{"formula": "Sc2O2ClBr", "case": "sheet", "xc": "HSEsol", "remark": "doubtful", "ionisation energy [eV]": 8.21}
{"formula": "Sr3Pd2As3", "sg": "P21/m", "case": "neutral V_Pd, 32-atom supercell, referenced to the pure elements", "xc": "OFR2", "remark": "doubtful: it includes the strain energy of another functional's geometry", "energy of formation [eV]": 0.89}